- NbVS<sub>6</sub> (space group Pm, No. 6), (10-1) surface plane: r2SCAN+rVV10 (remark: may be polar) specific surface energy 0.3 J/m²
- V<sub>5</sub>Ru<sub>3</sub>B<sub>12</sub> (space group P-6m2, No. 187), (10-18) surface plane: r²SCAN specific surface energy 2.6 J/m²
- TiV<sub>2</sub>O<sub>4</sub> (space group Imma, No. 74), (001) surface plane: r2SCAN+U specific surface energy 1.6 J/m²
- Ca3TbAlTi3O12 (space group Pc), (010) surface: r²SCAN specific surface energy 1.3 J/m²
- TlInO<sub>2</sub>(OH)<sub>2</sub> (space group Pm, No. 6), (010) surface plane: r2SCAN+rVV10 specific surface energy 1.2 J/m²
- LuTcN<sub>3</sub> (space group Pnma, No. 62), (111) surface plane: r²SCAN (remark: perhaps lowered by a distortion) specific surface energy 1.0 J/m²
- CuZnSiPSe<sub>2</sub> (space group I-42d, No. 122), (103) surface plane: r2SCAN+rVV10 (remark: may be polar) specific surface energy 0.8 J/m²
- Ca<sub>4</sub>Y<sub>2</sub>Mn<sub>3</sub>Al<sub>9</sub> (space group P-3m1, No. 164), (10-11) surface plane: r²SCAN specific surface energy 1.2 J/m²
- Cs3Ag2AuBi2 (space group C2/m), (001) surface: r²SCAN (remark: may be polar) specific surface energy 0.3 J/m²
- Ag<sub>2</sub>Al<sub>2</sub>Te<sub>3</sub>S (space group C2, No. 5), (001) surface plane: r2SCAN+rVV10 specific surface energy 0.5 J/m²
- Zr<sub>3</sub>TaS<sub>8</sub> (space group R-3m, No. 166), (0001) surface plane: r2SCAN+rVV10 specific surface energy 0.2 J/m²
- Zr<sub>3</sub>Tl<sub>2</sub>B<sub>4</sub> (space group P-3m1, No. 164), (0001) surface plane: r²SCAN specific surface energy 0.2 J/m²
- InTi2Se4 (space group Fd-3m), (111) surface: r²SCAN specific surface energy 0.4 J/m²
- RhCuZn<sub>2</sub> (space group Fm-3m, No. 225), (211) surface plane: r²SCAN specific surface energy 1.6 J/m²
- TeO3 (space group Fddd), (101) surface: r²SCAN specific surface energy 0.6 J/m²
- TaNiB (space group Cmcm, No. 63), (150) surface plane, no spin: r²SCAN specific surface energy 3.1 J/m²
- AlN (space group F-43m, No. 216), (331) surface plane: r2SCAN+rVV10 (remark: may be polar) specific surface energy 3.5 J/m²
- Fe<sub>9</sub>Al<sub>13</sub>Ge<sub>2</sub> (space group P2/m, No. 10), (001) surface plane: r²SCAN specific surface energy 1.4 J/m²
- Ni<sub>5</sub>O<sub>8</sub> (space group R-3m, No. 166), (11-23) surface plane: r2SCAN+U specific surface energy 1.5 J/m²
- Pd<sub>2</sub>Te (space group Pnma, No. 62), (001) surface plane: r²SCAN specific surface energy 0.5 J/m²
- BaTiS<sub>3</sub> (space group Cmc2<sub>1</sub>, No. 36), (100) surface plane: r²SCAN specific surface energy 0.4 J/m²
- Cu<sub>6</sub>B<sub>12</sub>O<sub>25</sub> (space group C2, No. 5), (111) surface plane: r²SCAN (remark: may be polar) specific surface energy 1.0 J/m²
- KBa<sub>3</sub>La<sub>4</sub>V<sub>8</sub>O<sub>24</sub> (space group P4/mmm, No. 123), (101) surface plane: r²SCAN specific surface energy 1.2 J/m²
- Co2AlSi2 (space group P3m1), (11-20) surface, no spin: r²SCAN specific surface energy 1.9 J/m²